Within r²SCAN+rVV10//rev-vdW-DF2, hfac* + CH3OH* → Hhfac* + CH3O* on Rh(100) (Hhfac: hexafluoroacetylacetone (enol), hfac: hexafluoroacetylacetonate) (remark: the same calculation in rev-vdW-DF2 missed its lab check; a lower minimum lies just before the saddle; the top lies below the separated reactants or products) is found to have a ΔE‡ from the separately adsorbed reactants of -0.11 eV.